crystal  symmetry  functional  result
In4GeTe3  I4/mmm  MACE-MPA-0 (machine-learned potential)  softest optical mode frequency at q = 0 (negative if unstable) -26.10 cm^-1
AuSr2O2I  R-3m  MACE-MPA-0 (machine-learned potential)  softest optical mode frequency at q = 0 (negative if unstable) 43.03 cm^-1
RbAgHgSe2  I-4m2  PET-OMAD-S (machine-learned potential)  softest optical mode frequency at q = 0 (negative if unstable) 36.48 cm^-1
Ni2MoCrTi4  P4/mmm  DFT-PBEsol  softest optical mode frequency at q = 0 (negative if unstable) 106.2 cm^-1
AgRbC2  P4_2/mmc  DFT-PBEsol  softest optical mode frequency at q = 0 (negative if unstable) 29.82 cm^-1; ε_∞ (isotropic average) 3.416; long-wavelength index of refraction (isotropic average) 1.848; double refraction (n_e − n_o) -0.212
Al5IrNiCo2Ru  Amm2  MACE-MPA-0 (machine-learned potential)  softest optical mode frequency at q = 0 (negative if unstable) 78.20 cm^-1
ZrCu2AgSe4  I-42m  SevenNet-l3i5 (machine-learned potential)  softest optical mode frequency at q = 0 (negative if unstable) 31.14 cm^-1
Re8Ge  I4/mmm  SevenNet-0 (machine-learned potential)  softest optical mode frequency at q = 0 (negative if unstable) -33.51 cm^-1
HSbS2  C2/m  PET-OMat-S+D3(BJ) (machine-learned potential)  softest optical mode frequency at q = 0 (negative if unstable) 41.37 cm^-1
Pd7Al  I4/mmm  PET-OMAD-S (machine-learned potential)  softest optical mode frequency at q = 0 (negative if unstable) 100.7 cm^-1
C3H5NSe2  P-1  rVV10  softest optical mode frequency at q = 0 (negative if unstable) 36.64 cm^-1
TaTi3Li2O8  P4_332  DFT-PBEsol  softest optical mode frequency at q = 0 (negative if unstable) 79.23 cm^-1
Al6W2Nb  C222  PET-MAD-S 1.6 (machine-learned potential)  softest optical mode frequency at q = 0 (negative if unstable) -98.22 cm^-1
NiPdBa2Sb2  P-6m2  DFT-PBEsol  softest optical mode frequency at q = 0 (negative if unstable) 49.71 cm^-1
La2Ni4ZnTl3  P-4m2  MACE-MPA-0 (machine-learned potential)  softest optical mode frequency at q = 0 (negative if unstable) -50.42 cm^-1
Li2InGaSe2Te2  C2  SevenNet-l3i5 (machine-learned potential)  softest optical mode frequency at q = 0 (negative if unstable) 53.37 cm^-1